Simulation summary

interstitial fluorine in amorphous indium gallium oxide (In:Ga = 1:1), site of a twofold-coordinated fluoride anion at charge -1, F–Ga and F–In distances of 1.97 and 2.24 Å respectively, Fermi energy at the conduction band edge, with respect to ½F$_{2}$ by HSE06 (remark: a learned potential made the glass; not checked against measurements; one site in one model) => E$_{f}$ (q = -1) -3.13 eV
inward migration of N at the Si-terminated t-MoSi$_{2}$(112) surface, 1.2 N/nm², most stable surface site → most stable subsurface site within the top 2.15 Å by r²SCAN+rVV10 on rescaled rev-vdW-DF2 geometries (remark: not checked against measurements) => overall activation energy (no ZPE) 2.45 eV